{"formula": "Zr2Mo2C3", "sg": "R3m, rhombohedral", "case": "neutral Zr_i, 28-atom supercell, referenced to the pure elements", "xc": "OFR2", "remark": "doubtful: it includes the strain energy of another functional's geometry", "formation energy [eV]": 3.72}
{"formula": "ordered Mg0.4Zn0.6S0.8Te0.2", "sg": "R3m, rhombohedral", "xc": "N12", "hole mass (harmonic mean over directions) [m_e]": 0.395}
{"formula": "Fe4Co3PtNi2", "sg": "P4mm, tetragonal", "xc": "r2SCAN", "density of states within about 0.2 eV of the Fermi level [states/eV per atom]": 0.687, "spin polarisation near the Fermi level [%]": -60.76, "largest spin moment on one atom [μB]": 3.142}
{"formula": "Y3Ru3Ga8", "sg": "C2/m, monoclinic", "case": "Cu_Ru (4-fold site), 1-in-6 replacement", "xc": "r2SCAN", "substitution energy [eV]": 0.23}
{"formula": "La2Ti2O7", "case": "film, in (110) orientation,, ≈12-Å-thick layer, indices in the ordered crystal's lattice basis", "xc": "HSE06", "electron affinity [eV]": 1.58}
{"formula": "ordered Hf0.5Zr0.5Ge", "sg": "R-3m, rhombohedral", "case": "neutral V_Hf, 52-atom supercell, referenced to the pure elements", "xc": "PBEsol", "formation energy [eV]": 3.95}
{"formula": "ZrCuSiAs-type LaZnAsO", "case": "Cu_Zn, 1-in-8 replacement", "xc": "PET-OMat-S (machine-learned potential)", "substitution energy [eV]": 0.37}
{"formula": "SrSnO3", "sg": "Imma", "case": "Ca substituting for Sr, 1 in 6", "xc": "PET-OMat-S (machine-learned potential)", "substitution energy [eV]": 0.04}
{"formula": "A15 Nb3Si", "xc": "LDA", "density of states within about 0.4 eV of the Fermi level [states/eV per atom]": 1.102}
{"formula": "SrZrPt2", "case": "film, in (110) orientation,, ≈10-Å-thick layer, indices in the ordered crystal's lattice basis", "xc": "HSE06", "density of states within about 0.2 eV of the Fermi level [states/eV per atom]": 0.474}
{"formula": "Ta2Pd4AgHg2", "sg": "C2/m, monoclinic", "xc": "vdW-DF", "density of states within about 0.4 eV of the Fermi level [states/eV per atom]": 0.611}
{"formula": "Ba2ZnNAs", "sg": "P21/m, monoclinic", "xc": "HSE06", "shortest distance between two atoms [Å]": 1.927}
{"formula": "SrPdSb", "sg": "I41md, tetragonal", "xc": "PBEsol", "density of states within about 0.4 eV of the Fermi level [states/eV per atom]": 0.442}
{"formula": "MgZn2Al2", "sg": "I4/mmm", "case": "(100) surface, 5.8 Å film", "xc": "HSE06", "remark": "doubtful", "density of states within about 0.2 eV of the Fermi level [states/eV per atom]": 0.392}
{"formula": "SrLa2Ag", "sg": "P4mm, tetragonal", "case": "neutral V_La (next to 4 Ag, 8 La and 1 Sr), 32-atom supercell, referenced to the pure elements", "xc": "PBEsol", "formation energy [eV]": 1.31}
{"formula": "MgY3Pd2CuAl2 (1 1 0)", "sg": "Amm2, orthorhombic", "case": "slab thickness = 3.8 Å", "xc": "HSEsol", "work function [eV]": 2.85}
{"formula": "MoCoP", "sg": "Pnma", "case": "(100) surface, 5.7 Å film", "xc": "HISS", "work function [eV]": 5.07}
{"formula": "Ca2TiSiSe2O12", "sg": "C2, monoclinic", "xc": "r2SCAN", "volume [Å³ per atom]": 11.5}
{"formula": "CsB3H8", "sg": "Cmcm", "case": "neutral Cs vacancy, 72-atom cell", "xc": "r2SCAN", "net spin moment of the cell [μB]": 1, "largest spin moment on one atom [μB]": 0.076}
{"formula": "ordered Mg0.25Cd0.75Te", "sg": "Amm2, orthorhombic", "case": "Bi_Cd (site 1 of 2), 8.33% Bi doping", "xc": "MGGAC", "net spin moment of the cell [μB]": 1.036, "largest spin moment on one atom [μB]": 0.370}
{"formula": "La2OS2", "sg": "Cmc21, orthorhombic", "xc": "LDA", "calculated smallest direct gap [eV]": 2.116}
{"formula": "Cd4Zn2S5Se", "sg": "P3m1", "case": "neutral Cd vacancy (site 4 of 4), 36-atom cell", "xc": "r2SCAN", "remark": "doubtful: the moment doesn't fit the electron count, so bands are partly filled on this k-mesh", "net spin moment of the cell [μB]": 1.112, "largest spin moment on one atom [μB]": 0.156}
{"formula": "BaNi2Ge", "sg": "P63/mmc", "case": "(10-10) surface, 3.6 Å film", "xc": "HSE06", "work function [eV]": 3.63}
{"formula": "Zn3GaAlN4", "sg": "Cc, monoclinic", "case": "neutral V_N (site 1 of 4), 36-atom supercell, referenced to the pure elements", "xc": "LDA", "remark": "doubtful: it includes the strain energy of another functional's geometry", "formation energy [eV]": 3.19}